| Compound | Space group | Case | Theory | Remark | Result |
|---|---|---|---|---|---|
| amorphous InGaZnO4 of low density (5.24 g/cm³) | - | O atom (bonded to 2 Ga and 1 Zn; 3.58 Å from the defect) at interstitial H (charge -1; as a hydroxyl; nearest metals Zn at 2.7 Å, In at 2.7 Å, Ga at 3.0 Å, Ga at 3.1 Å and In at 3.2 Å) | DFT (r2SCAN) | not checked against measurements; a learned potential made the glass; metals trap two of the electrons, and in HSE06 such forms are almost never as stable as charge +1; includes a lasting rearrangement of the glass; without the cell's charged background, about 0.2 eV higher per unit of positive charge; with the core hole its sign may differ | initial-state O 1s binding-energy shift (relative to its element's mean in the defect-free film) -0.06 eV; initial-state O 1s binding-energy shift (relative to the same atom without the defect) -0.10 eV |
| MoN | Pnma | Cu on Mo's site | DFT (r2SCAN) | not checked against measurements; the perfect host can distort, which makes this less sure | solution energy (against bulk Cu and bulk Mo) 2.05 eV |
| Mo at the coincidence-site-lattice interface Ru(0001)/β-Si₃N₄(0001) | - | Ru replaced by a solute atom 3.0 Å from the interface, coverage one solute per 1.58 nm², 25 and 3 surface cells matched, relative rotation 30°, Si₃N₄ strained 2.6% and 2.6% | DFT (r2SCAN) | not checked against measurements; an idealized interface, with no sites tried inside the Si3N4 | segregation energy from a substitutional site in bulk Ru (negative if bound) -0.36 eV |
| gaseous TiCp2(NMe2)2 | - | - | PBE0-D3(BJ) | - | dipole moment 0.45 D; HOMO energy -5.09 eV; theoretical HOMO-LUMO gap 3.99 eV; zero-point energy 878.7 kJ/mol; standard entropy at 298 K 557 J/(mol K); harmonic wavenumber of the strongest infrared band 2945 cm-1 |